Simulation summary

[r²SCAN] orthorhombic CeY₂Pb₇ (space group #65): saturation magnetization = 0.041 T, P(EF) = 11 %
[r2SCAN shifted to the HSE06 gap] Mg3Ti2O7 (space group Cmc21): optical absorption edge at 1 μm⁻¹ (direct transitions only) = 4.70 eV, theoretical absorption edge offset above Eg = 0.15 eV, optical absorption edge at 10 μm⁻¹ (direct transitions only) = 4.86 eV, direct absorption coefficient at 589 nm = 0.00 per μm, ideal PCE at 0.5 μm absorber thickness (direct transitions only) = 0.0 %
[r2SCAN+rVV10] monoclinic CeAg₂SnBr₈ (space group #10): mean Bader effective charge QB of Ag = 0.57 e, mean Bader effective charge QB of Ce = 2.00 e, mean Bader effective charge QB of Sn = 1.33 e, mean Bader effective charge QB of Br = -0.56 e
[r²SCAN] tetragonal Ti₂NbFe₅B₂ (space group #127): Ti 3d contribution to N(EF) in states per eV per Ti atom = 0.18, Nb 4d contribution to N(EF) in states per eV per Nb atom = 0.12, Fe 3d contribution to N(EF) in states per eV per Fe atom = 0.62, B 2p contribution to N(EF) in states per eV per B atom = 0.078
[r²SCAN] monoclinic Ca₂RhIrO₆ (space group #12): Curie point temperature = 90 K, molecular-field ordering temperature = 236 K, paramagnetic Curie temperature θp = 205 K, magnon bandwidth = 329 meV
[r2SCAN+U] double perovskite La₂MnCrO₆: antiferromagnetic ordering temperature = 55 K, molecular-field ordering temperature = 90 K, paramagnetic Curie temperature θp = -48 K, magnon bandwidth = 17 meV, maximum magnon propagation speed = 6.5 km/s, minimum spin-wave velocity = 2.4 km/s
[r2SCAN+rVV10] KNiUTe3 (space group Cmcm): number of electrons in occupied 3p states per K atom = 6.0, centre of gravity of the occupied K 3p states with respect to the Fermi energy = -14.40 eV, number of electrons in occupied 3d states per Ni atom = 8.8, centre of gravity of the occupied Ni 3d states with respect to the Fermi energy = -1.61 eV, number of electrons in occupied 6d states per U atom = 2.6, number of electrons in occupied 5f states per U atom = 3.0
[r²SCAN] hexagonal WMoCo₂P₄ (space group #187): ε2 at 0.5 eV excluding the intraband (Drude) term = 3.7, ε2 at 0.75 eV excluding the intraband (Drude) term = 9.4, ε2 at 1 eV excluding the intraband (Drude) term = 21, ε2 at 1.25 eV excluding the intraband (Drude) term = 21, ε2 at 1.5 eV excluding the intraband (Drude) term = 23, ε2 at 2 eV excluding the intraband (Drude) term = 19
[r²SCAN] monoclinic NaLiZn₂H₆ (space group #15): enthalpy of formation = -0.15 eV atom⁻¹
[r²SCAN] hexagonal CaRuB (space group #187): hyperbolic bandwidth = 0.47 eV, mean imaginary part of the interband dielectric function from 800 to 2500 nm = 5.0
[r²SCAN] tetragonal V₅CrFe₄ (space group #123): elastic constant C11 = 247 GPa, elastic constant C12 = 41.0 GPa, elastic constant C13 = 36.8 GPa, elastic constant C33 = 257 GPa, elastic constant C44 = 94.8 GPa, elastic constant C66 = 92.4 GPa
[r2SCAN+rVV10] monoclinic Sr₆RhIr (space group #12): density of states at the Fermi level with spin-orbit coupling = 0.61 per eV per atom
[r²SCAN] TlNi2S3 (space group P-3m1): valence-band hole effective mass within the ab plane = 0.54 m_0, hole effective mass along [001] = 0.40 m_0
[HSE] CuNbO3F (space group P-1): theoretical Eg = 4.03 eV
[r²SCAN] orthorhombic Nb₁₄RuPd (space group #65): unscreened Drude plasma energy = 5.19 eV, smallest principal Drude plasma energy ħω_p = 4.65 eV, lowest bulk plasmon energy = 11.02 eV, −Re(ε)/Im(ε) at a wavelength of 633 nm = 0.41, solar absorptance of an opaque sample = 30 %, daylight transmission at 10 nm thickness = 17 %
[r²SCAN] orthorhombic IrAsS (space group #31): energy offset between the first and second valence bands = 0.32 eV
[r2SCAN+rVV10] La2BiAs3 (space group Imm2): theoretical Eg = 0.25 eV
[r²SCAN] orcelite (Ni₅As₂): mean Bader atomic volume of nickel = 10.6 Å3, mean Bader atomic volume of arsenic = 14.3 Å3
[r²SCAN] orthorhombic Hf₂Co₅B₄ (space group #69): number of electrons in occupied 5d states per Hf atom = 2.9, centre of gravity of the occupied Hf 5d states with respect to the Fermi energy = -3.23 eV, number of electrons in occupied 3d states per Co atom = 7.8, centre of gravity of the occupied Co 3d states with respect to the Fermi energy = -2.58 eV, number of electrons in occupied 2p states per B atom = 2.6, centre of gravity of the occupied B 2p states with respect to the Fermi energy = -4.36 eV
[r2SCAN+U shifted to the HSE06 gap] monoclinic Ba₃Sr₅MnTi₇O₂₄ (space group #8): index of refraction at 589 nm for light polarized 33° from the c-axis = 2.33, refractive index at 589 nm for light polarized along b = 2.34, refractive index at 589 nm in a direction 33° from the a axis = 2.34
[r²SCAN] tetragonal CaFeAuP (space group #129): EFG Vzz (P) = 0.64 ×10²¹ V/m², phosphorus electric field gradient (EFG) asymmetry parameter = 0.18
[r²SCAN] monoclinic Cs₂RbNdF₆ (space group #14): electron effective mass m* = 0.50 m_0
[r²SCAN] monoclinic CsRbMgPb (space group #11): hole effective mass at 16 degrees from the crystallographic c direction = 1.2 m_0, hole effective mass along [010] = 2.7 m_0, effective mass of holes at 16° to the bc-plane normal = 4.8 m_0
[HSE] trigonal AgPdV₂S₄ (space group #164): highest V on-site moment magnitude within atom-centered spheres = 1.14 μ_B